crystal	case	method	remark	number of broken back bonds in the cell
α-quartz SiO2(0001) slab with 2.8 HCl adsorbed per nm² of its initially bare, Si–O–Si-bridged face	surface area of 1.44 nm² per cell	r²SCAN+rVV10	a rebuilt layer, which a real surface needn't reach	4
a-TiO2(101) (a = anatase), initially bare, with 7.8 O per nm² each replaced by 2 F	surface area of 1.16 nm² per cell	r²SCAN+rVV10	a rebuilt layer, which a real surface needn't reach	1
hydroxylated m-ZrO2(-111) [4.5 bridging OH nm⁻², 1.5 OH nm⁻² → Cl]	surface area of 1.33 nm² per cell	r²SCAN+rVV10	-	0.0
Cu(110) + 11.2 I/nm² (adsorbed on the bare surface)	surface area of 0.72 nm² per cell	r²SCAN+rVV10	a rebuilt layer, which a real surface needn't reach	18